Calculations on TaSi4C5 (P3m1) with PET-OMat-S (machine-learned potential) yield an atomic volume of 11.2 Å³/atom.
Calculations on AlGa5N6 (P3m1, No. 156) (-1.2% isotropic strain within the (10-10) plane) with SevenNet-0 (machine-learned potential) yield an atomic volume of 11.4 Å³/atom.